{"formula": "Ga5P4As", "sg": "I-4m2", "xc": "PET-OMAD-S (machine-learned potential)", "formation enthalpy [eV/atom]": -0.38}
{"formula": "hexagonal diamond elemental silicon", "sg": "P6₃/mmc", "case": "under biaxial strain of +1.5% in the (0001) plane", "xc": "PBEsol", "E(ε) − E(0) [meV/atom]": 6.159, "average in-plane stress (tensile positive) [GPa]": 3.221}